* CrPSe4 (C2/m): r2SCAN+rVV10 energy of formation -0.42 eV/atom